Computed values

compound; method; remark; energy barrier for penetration through the sheet from above, measured from the landing site [eV]; penetration barrier from below, relative to the landing site [eV]
individual Cs atom on a free-standing 1H-MoSe2 monolayer in which O occupies one Se site of the upper Se plane; r2SCAN+rVV10; not checked against measurements; 10.26; 9.63